Calculated properties

formula  space group  case  functional  remark  formation enthalpy [eV atom⁻¹]
tetragonal ordered RbK0.25Na0.25Li0.5Te  I-42m  -  WC  -  -1.1
monoclinic MgNi2O3  C2/m  -  GAM  doubtful: it includes the strain energy of another functional's geometry  -0.9
tetragonal Ti2TaMoNi2  P4mm  -  RPA@r2SCAN  doubtful: it includes the strain energy of another functional's geometry  -0.2
monoclinic C6H6IN  P21/m  -  SCAN  doubtful: it includes the strain energy of another functional's geometry  -0.1
Ti4Ir2Si3Ge  Cm  -  PET-OMat-S (machine-learned potential)  -  -0.8
monoclinic Sc2Bi2Sb2Se9  Cm  -  rev-vdW-DF2  -  -0.8
triclinic TaV3Cu2  P-1  -  PET-OMAD-S (machine-learned potential)  -  0.1
HfPdMn  I4mm  -  TM  doubtful: it includes the strain energy of another functional's geometry  -0.3
Ti2Nb2CrN5  R-3m  R-3m order with 14% unlike pairs  MACE-MPA-0 (machine-learned potential)  -  -1.2
SnSiP2  I-42d  -  PET-MAD-S 1.6 (machine-learned potential)  -  0.1
tetragonal YTiMoIr2  I-4m2  -  DFT-r2SCAN  -  -0.7
trigonal Mg5ZnSTe5  P3m1  -  DFT-HSE06  -  -1.0
V3As2  P4/m  -  SevenNet-l3i5 (machine-learned potential)  -  -0.5
CaZn  Cmcm  -  optB88-vdW  -  -0.3
trigonal Cd5HgSe3Te3  P3m1  -  DFT-PBEsol  -  -0.4
trigonal Rb2CuMnCl6  P-3m1  -  DFT (LDA)  doubtful: it includes the strain energy of another functional's geometry  -1.4